Crystal; Case; Method; Remark; Quadrupole coupling C_Q of ⁶⁷Zn [MHz]; Field-gradient asymmetry η
glassy InGaZnO4; "Zn atom (bonded to 4 O; 3.32 Å from the defect) at an O vacancy holding one H (charge +1; as H on metal; the missing O was bonded to 1 In and 3 Zn; nearest metals Zn at 1.9 Å, Zn at 2.0 Å, In at 2.0 Å, Zn at 2.8 Å and Zn at 3.3 Å)"; r2SCAN; "such values missed their lab check; a learned potential made the glass; includes a lasting rearrangement of the glass"; 29.3; 0.87